ordered Cd₀.₅Zn₀.₅Se₀.₅Te₀.₅ in #160 (fixed MgZnSeTe cell) was studied in PBEsol0, where its calculated bandgap equals 1.45 eV.
Within DFT (LDA), spinel MgO₄Ti₂ ((111) biaxial strain, ε∥ = -3.6%, ε⊥ = 0) is found to have a calculated bandgap of 0.00 eV.
Within DFT-HSE06, PbSeTeZn in #10 (fixed PbCdSeTe cell) is found to have a calculated bandgap of 0.00 eV.
S₂Se₄TaW₂ in #156 (at 4 gigapascals) was studied in HSE06+D3(BJ), where its calculated bandgap equals 0.00 eV.
ordered Al₀.₇₅Ga₀.₂₅GeSe in #12 was studied in HSE06+D3, where its calculated bandgap equals 1.20 eV.
Ag2Zn2AlGaSe6 in P1 (-4.5% uniaxial strain along [010]) was studied in DFT-HSE06, where its calculated bandgap equals 1.31 eV.
As₂C₂O₆S₂ in #15 (at 6 gigapascals) was studied in r2SCAN+D4+SOC, where its calculated bandgap equals 2.02 eV.
Within WC, Al₂Mg₃P₄ in #15 is found to have a calculated bandgap of 1.23 eV.